First-principles data

We ran PBE on a neutral Sr interstitial in BaSrNb2O6 [P4/mmm] (30-atom cell, from the pure elements) (remark: doubtful) and found that its formation energy is 7.13 eV.